Calculated properties

rhombohedral Li₂MgMnF₆ (R3, no. 146)
functional: r²SCAN+U
opposite-spin valence band edge below the VBM: 2.90 eV
width of the fully spin-polarized energy window above the CBM: 0.61 eV

K2NpCl7 (C2/c)
functional: r²SCAN+U
opposite-spin valence band edge below the VBM: 0.05 eV
width of the fully spin-polarized energy window above the CBM: 1.34 eV

monoclinic K₂Na₂NpO₄ (C2/m, no. 12)
functional: r²SCAN+U
opposite-spin valence band edge below the VBM: 1.73 eV
width of the fully spin-polarized energy window above the CBM: 0.03 eV

rhombohedral Ce₄Si₃S₁₂ (R3c, no. 161)
functional: r2SCAN meta-GGA
opposite-spin valence band edge below the VBM: 1.08 eV
width of the fully spin-polarized energy window above the CBM: 0.59 eV

orthorhombic MgMn₄O₈ (Imm2, no. 44)
functional: r²SCAN+U
opposite-spin valence band edge below the VBM: 0.09 eV
width of the fully spin-polarized energy window above the CBM: 0.18 eV

orthorhombic RbMgTiF₆ (Imma, no. 74)
functional: r²SCAN+U
opposite-spin valence band edge below the VBM: 3.88 eV
width of the fully spin-polarized energy window above the CBM: 0.63 eV

ZnV3O(PO4)3 (P21/m)
functional: r²SCAN+U
opposite-spin valence band edge below the VBM: 0.35 eV
width of the fully spin-polarized energy window above the CBM: 0.37 eV

trigonal Mn₃Si₂Se₆ (P3̄1c, no. 163)
functional: r2SCAN meta-GGA
opposite-spin valence band edge below the VBM: 0.25 eV
width of the fully spin-polarized energy window above the CBM: 0.37 eV

RbNa2PuI6 (R3)
functional: r²SCAN+U
opposite-spin valence band edge below the VBM: 0.36 eV
width of the fully spin-polarized energy window above the CBM: 1.76 eV

Rb3AcPu2S6 (C2/m)
functional: r²SCAN+rVV10
opposite-spin valence band edge below the VBM: 1.69 eV
width of the fully spin-polarized energy window above the CBM: 0.85 eV

USn2F8 (C2/m)
functional: r²SCAN+rVV10
opposite-spin valence band edge below the VBM: 1.81 eV
width of the fully spin-polarized energy window above the CBM: 0.95 eV

monoclinic Ba₃FeGe₅O₁₄ (C2, no. 5)
functional: r²SCAN+U
opposite-spin valence band edge below the VBM: 1.29 eV
width of the fully spin-polarized energy window above the CBM: 0.00 eV

monoclinic Cu₃Mn(PO₄)₄ (Pm, no. 6)
functional: r²SCAN+U
opposite-spin valence band edge below the VBM: 0.10 eV
width of the fully spin-polarized energy window above the CBM: 0.43 eV

triclinic Ce₄MgTi₃O₁₂ (P1̄, no. 2)
functional: r²SCAN+U
opposite-spin valence band edge below the VBM: 3.10 eV
width of the fully spin-polarized energy window above the CBM: 0.16 eV

rhombohedral RbZn₂NpCl₈ (R3̄, no. 148)
functional: r²SCAN+U
opposite-spin valence band edge below the VBM: 0.99 eV
width of the fully spin-polarized energy window above the CBM: 0.81 eV

orthorhombic KCuNpS₃ (Cmcm, no. 63)
functional: r2SCAN meta-GGA
opposite-spin valence band edge below the VBM: 0.26 eV
width of the fully spin-polarized energy window above the CBM: 0.67 eV

monoclinic Rb₂Pu₂HfSe₆ (C2/m, no. 12)
functional: r²SCAN+rVV10
opposite-spin valence band edge below the VBM: 1.26 eV
width of the fully spin-polarized energy window above the CBM: 0.64 eV

monoclinic Eu₂InNbO₆ (P2₁/c, no. 14)
functional: r2SCAN meta-GGA
opposite-spin valence band edge below the VBM: 3.89 eV
width of the fully spin-polarized energy window above the CBM: 0.10 eV

monoclinic K₃CeAc₂O₆ (C2/m, no. 12)
functional: r²SCAN+U
opposite-spin valence band edge below the VBM: 2.74 eV
width of the fully spin-polarized energy window above the CBM: 0.02 eV

KGdNb6Cl18 (R3)
functional: r²SCAN+rVV10
opposite-spin valence band edge below the VBM: 0.00 eV
width of the fully spin-polarized energy window above the CBM: 0.00 eV

Co3(AsO4)2 (I-4)
functional: r²SCAN+U
opposite-spin valence band edge below the VBM: 0.00 eV
width of the fully spin-polarized energy window above the CBM: 0.04 eV

Li2Mn3RhO8 (C2/m)
functional: r²SCAN+U
opposite-spin valence band edge below the VBM: 0.68 eV
width of the fully spin-polarized energy window above the CBM: 0.83 eV

monoclinic Sr₂VF₆ (P2₁/c, no. 14)
functional: r²SCAN+U
opposite-spin valence band edge below the VBM: 5.01 eV
width of the fully spin-polarized energy window above the CBM: 0.20 eV

monoclinic Tl₂WF₆ (P2₁/c, no. 14)
functional: r²SCAN+U
opposite-spin valence band edge below the VBM: 2.09 eV
width of the fully spin-polarized energy window above the CBM: 0.72 eV